Calculated properties

HSE06 run on Zr2ZnN (11-20) surface [R-3m], 9.8-Å-thick slab finished: work function = 3.19 eV